Computed values

1. trigonal ZrHfNbN3 (space group P3m1, trigonal): optB88-vdW (remark: doubtful: it includes the strain energy of another functional's geometry) formation energy per atom -1.7 eV per atom